Computed values

* unsupported (010) thin film of β-phase (C2/m) Ga2O3 with a thickness of 10 cation layers, Miller indices referred to a 12.2 × 3.0 × 5.8 Å cell, 10 H2O adsorbed per 69 Å² surface cell on each side: r²SCAN on r²SCAN+rVV10 geometries (remark: not checked against measurements) energy relative to the bulk β (C2/m) phase and free H2O at 0 K -211.1 meV per cation